{"formula": "(210) orthorhombic ordered AlSb0.25As0.75 surface", "sg": "No. 31", "xc": "r2SCAN+rVV10", "surface formation energy [J/m2]": 0.80}
{"formula": "(101) delta-GeS2 surface", "xc": "r2SCAN+rVV10", "surface formation energy [J/m2]": 0.57}
{"formula": "(10-13) trigonal Sc2PdB3C3Bi surface", "sg": "No. 143", "xc": "r²SCAN", "surface formation energy [J/m2]": 1.52}
{"formula": "(11-22) hexagonal ZrTa3NbN6 surface", "sg": "No. 182", "xc": "r²SCAN", "surface formation energy [J/m2]": 2.30}
{"formula": "(010) monoclinic CuMgHg2GaTe5 surface", "sg": "No. 5", "xc": "r²SCAN", "surface formation energy [J/m2]": 0.13}
{"formula": "(01-12) rhombohedral Ba3Y4O9 surface", "sg": "No. 146", "xc": "GGA-PBEsol", "surface formation energy [J/m2]": 0.89}
{"formula": "ZnGaAlGeN4", "sg": "Pc", "case": "(100) surface", "xc": "r²SCAN", "surface formation energy [J/m2]": 2.07}
{"formula": "(010) monoclinic AgBO2 surface", "sg": "No. 9", "xc": "r²SCAN", "surface formation energy [J/m2]": 0.59}
{"formula": "(100) tetragonal TaBO4 surface", "sg": "No. 88", "xc": "r²SCAN", "surface formation energy [J/m2]": 0.77}
{"formula": "(111) tetragonal CaLa3In2 surface", "sg": "No. 123", "xc": "GGA-PBEsol", "surface formation energy [J/m2]": 0.83}
{"formula": "(105) orthorhombic LiHf2N3 surface", "sg": "No. 71", "xc": "r²SCAN", "surface formation energy [J/m2]": 1.55}
{"formula": "Ba3MgAu3", "sg": "C2/m", "case": "(201) surface", "xc": "r²SCAN", "surface formation energy [J/m2]": 0.52}